Calculated properties

Task: estimate the TASK result for a near-interface V_In in a pseudomorphic In0.5Ga0.5As/InP(001) heterostructure (2.2 Å into the In0.5Ga0.5As from interface 1, site bonded to 4 As) (remark: one site in one model; a metastable level in HSE06; the defect moves or rebonds away from this site; not converged with the cell's size; a broken-symmetry spin state; the same calculation in HSE06 missed its lab check).
Answer: defect transition level (0/-1) above EV of In0.5Ga0.5As 0.19 eV

Q: What does HISS give for a V_In defect in the vicinity of the interface between Al2O3 and the As-terminated (001) surface of In0.5Ga0.5As (interface 2 (lower, As-terminated In0.5Ga0.5As (001) vs Al2O3), 5.4 Å into In0.5Ga0.5As, site with 4 As bonds) (remark: one site in one model; one charge is only metastable; the same calculation in HSE06 missed its lab check)?
A: The defect transition level (-1/-2) above EV of In0.5Ga0.5As is 1.27 eV, the defect transition level (-1/-3) above EV of In0.5Ga0.5As is 1.12 eV and the defect transition level (-2/-3) above EV of In0.5Ga0.5As is 0.98 eV.

Task: estimate the TASK result for a near-interface V_As in a pseudomorphic In0.5Al0.5As/In0.5Ga0.5As(001) heterostructure (in the In0.5Ga0.5As, 6.6 Å away from interface 1, site bonded to 2 gallium and 2 indium atoms) (remark: one site in one model; one charge is only metastable; not converged with the cell's size; the same calculation in HSE06 missed its lab check).
Answer: defect transition level (-1/-2) above EV of In0.5Ga0.5As 1.12 eV